First-principles data

Ca3Ag2 [P4/mbm], (100) surface, 8.0 Å film by HSE12s+SOC -> work function φ 2.90 eV